First-principles data

Crystal  Space group  System  Method  Remark  Result  observed
SnIn2CdP4  #121  (103) surface  r2SCAN  -  surface energy 0.75 J/m2  -
Cu2AgPS4  #31  -  derived from a search for surface states (r²SCAN)  may differ on a face or cut of like energy  share of the crystal's semilocal gap that the face keeps 100 %  -
H10B2N2  Pc  -  HSE06  -  calculated band gap 7.53 eV  -
BiSbTe3  #160  -  rev-vdW-DF2  -  energy of formation -0.16 eV/atom  -
InPtSc  #189  -  r2SCAN  -  bulk modulus 122 GPa  -
Ca3Bi2O  Cmcm  (130) surface  r2SCAN  -  surface energy 0.57 J/m2  -
Au2NaRb2  #71  -  r2SCAN  -  net moment 0.00 μB/atom  -
MgZn15Si8O40  P1  -  r2SCAN  -  volume 13.6 Å³/atom  -
GaHf2C  #194  -  PBEsol  -  bulk modulus 150 GPa  -
LaFe3(BO3)4  R32  -  r²SCAN+U  -  net moment 0.00 μB/atom  -
Ni3Np2Si  #194  -  r2SCAN  -  elongation of the equilibrium shape 1; flatness of the equilibrium shape 1  -
Na2LiAlP2  Ibam  -  r²SCAN+rVV10  -  density 2.09 g/cm³; energy above competing phases 7 meV/atom; cohesive energy 3.22 eV/atom  -
ZnTa2O6  P42/mnm  -  r2SCAN  -  static permittivity 39.6  ZnTa2O6 (Pbcn): static permittivity = 38 (ceramic, microwave frequency)
Ba5Zn2(BO3)4F2  C2/c  -  HSE06  -  calculated least direct gap 5.46 eV; calculated band gap with spin-orbit coupling 5.40 eV; density 4.95 g/cm³; energy above competing phases 7 meV/atom  -
stannite-type SnCdCu2Te4  -  (001) surface  the study of adsorption in BEEF-vdW (on RPBE's structures)  -  spread of the adsorption energy of H over BEEF-vdW's ensemble 0.17 eV; spread of the adsorption energy of S over BEEF-vdW's ensemble 0.09 eV; spread of the adsorption energy of H less that of S over BEEF-vdW's ensemble 0.11 eV  -
Al16Pd7Sc6  #225  -  r2SCAN  the magnetic order is undecided  net moment 0.12 μB/atom  -
B2 ZnTi  -  (110) surface  r2SCAN  -  adsorption energy of H by r2SCAN -1.13 eV; adsorption energy of S by r2SCAN -3.32 eV; adsorption energy of H less that of S by r2SCAN 2.19 eV  -
ZnIO4H  #9  -  r²SCAN+rVV10  -  energy of formation -0.85 eV/atom  -
W2LaCsO8  #15  -  HSE06  -  volume 14.8 Å³/atom  -
Zn3Cu2Sr  #191  -  r2SCAN  -  bulk modulus 75 GPa  -
Mg9Si5  #176  -  HSE06  -  calculated band gap 0.17 eV  -
Ba2Ru7O18  P-1  interstitial Co  r2SCAN  may include the filling of a band  binding energy of one added Co atom 0.25 eV  -
NiTeO4  P21/c  (11-1) surface  HSE06, as a correction to r²SCAN+U+rVV10  -  ionisation energy by HSE06 8.81 eV; electron affinity by HSE06 at the most stable face 6.12 eV  -
baghdadite (ZrCa3Si2O9)  -  -  r2SCAN  -  energy of formation -3.40 eV/atom  -
Mo5Nb  #65  Cu in dilute solid solution  r2SCAN  -  heat of solution of Cu 1.27 eV; heat of solution of Cu at saturation 1.27 eV; change of volume by one atom of Cu -5.3 Å³; excess of the heat at saturation over that from the element 0.00 eV  -
Al2S3  #167  -  r2SCAN  -  energy of formation -1.21 eV/atom  Al2S3 (P61): formation enthalpy = -724 kJ/mol (single crystal, 298 K)
AlFe3Sc2  #194  (0001) surface  r2SCAN  on (0001), O next to Sc, H to Fe and Sc  barrier to splitting adsorbed H2O in r2SCAN 0.35 eV; transition-state energy for splitting H2O in r2SCAN -0.673 eV  -
BiK2Cl5  #62  -  DD-RSH-CAM with spin-orbit coupling  -  calculated band gap 4.94 eV  -
Ga2Ag2SeS3  #5  -  DD-RSH-CAM with spin-orbit coupling  -  calculated band gap 2.55 eV  -
Cr2PdMg28CaO32  #42  -  HSE06  -  volume 9.6 Å³/atom  -
BSe  #166  start: r²SCAN  G0W0@r²SCAN  -  least direct gap by G0W0 from r2SCAN 4.35 eV; excess of the least direct gap over the band gap by G0W0 from r2SCAN 1.27 eV  -
CuNiBa6  #163  -  r2SCAN  -  volume 50.4 Å³/atom  -